Computed values

crystal; system; functional; remark; result
non-crystalline SiO2 with 4.1 surface OH groups per square nanometer; "reaction O-[C3H9Si]* + SiH2I2 → O-SiH2I* + [C3H9Si]I at a full inhibitor layer of (dimethylamino)trimethylsilane (bound by SiMe3(NMe2) + H* → SiC3H9* + C2H7N; 2.8 per nm²), less one molecule per cell,, supercell area of 1.45 nm²"; r²SCAN+rVV10; "one patch of a glass that a learned potential made; the slab has a lower form"; "atoms-in-molecules (AIM) charge of the reacting O atom at the transition state -1.67 e; atoms-in-molecules (AIM) charge of the reacting I atom at the transition state -0.50 e"
β-Si3N4(0001) with 6.0 OH and 6.0 NH per nm², carrying the product of Ru(chd)(CO)3 → Ru(chd)(CO)2* + CO; reaction Ru(chd)(CO)2* + H2 → Ru(chd)(CO)2(H2) (which leaves the surface), supercell area of 1.50 nm²; r²SCAN+rVV10; "the reference surface relaxed to a lower form; the slab has a lower form"; "atoms-in-molecules (AIM) charge of the reacting O atom at the transition state -1.48 e; atoms-in-molecules (AIM) charge of the reacting Ru atom at the transition state 0.78 e"